a free-standing (101) film of 8 cation layers cut from polar orthorhombic (Pca21) Hf0.5Zr0.5O2, polar axis c, Hf and Zr in alternate planes, at -1.5% biaxial strain, bare, faces named by its polarization as cut
functional: r2SCAN+rVV10
remark: not checked against measurements; the film left that phase as it relaxed, and what it became depends on the search
mean QTAIM charge of the cations in cation plane 7 from the surface at the positive end of the polarization: 2.64 e
mean QTAIM charge of the cations in cation plane 8 from the surface at the positive end of the polarization: 2.59 e